Simulation summary

With r²SCAN+rVV10, we obtain for a disordered solid solution of Mo(S1−xSex)2 (x = 0.6285) (R3m, rhombohedral) an average Mo–S bond length of 2.41 angstrom and an average Mo–Se bond length of 2.53 angstrom.

With r2SCAN, we obtain for a random alloy of Nb0.233Zr0.767C (Fm-3m) an average Nb–C bond length of 2.29 angstrom and an average Zr–C bond length of 2.34 angstrom.

With r2SCAN, we obtain for a disordered solid solution of Ta1−xMox (x = 0.25) (Im-3m, cubic) an average first-neighbour Ta–Ta interatomic distance of 2.85 angstrom, an average Ta–Mo bond length of 2.80 angstrom and an average first-neighbour Mo–Mo interatomic distance of 2.79 angstrom.

With r2SCAN, we obtain for a disordered solid solution of MgGexSi1−xAs2 (x = 0.75) (I-42d, tetragonal) an average Ge–As bond length of 2.44 angstrom and an average Si–As bond length of 2.36 angstrom.

Calculations on a disordered solid solution of ScGe1−xGax (x = 0.767) (Cmcm, orthorhombic) with r2SCAN yield an average Sc–Ge bond length of 2.89 angstrom, an average Sc–Ga bond length of 2.89 angstrom, an average first-neighbour Ge–Ge interatomic distance of 2.61 angstrom, an average Ge–Ga bond length of 2.55 angstrom and an average first-neighbour Ga–Ga interatomic distance of 2.53 angstrom.

Calculations on a disordered solid solution of Ta2V0.25Ni0.75O6 (P42/mnm, tetragonal) with r²SCAN+U yield an average V–O bond length of 2.11 angstrom and an average Ni–O bond length of 2.09 angstrom.

Calculations on a random alloy of YV0.75Al0.25O3 (Pnma) with r²SCAN+U yield an average V–O bond length of 2.01 angstrom and an average Al–O bond length of 1.93 angstrom.

Calculations on a random alloy of Cu0.75Ag2.25AsS4 (Pmn21) with r2SCAN yield an average Cu–S bond length of 2.32 angstrom and an average Ag–S bond length of 2.55 angstrom.